Computed values

At the HSE level, a Be–F defect pair (Be_Ga–F_i) in GaN (most stable geometry for each charge state) (remark: not checked against measurements) shows a lowest principal value of the elastic dipole (positive if it expands the crystal) (charge -1, Fermi level at the valence band top) of -2.4 eV, a middle principal value of the elastic dipole (positive if it expands the crystal) (charge -1, Fermi level at the valence band top) of -0.6 eV and a highest principal value of the elastic dipole (positive if it expands the crystal) (charge -1, Fermi level at the valence band top) of 19.4 eV.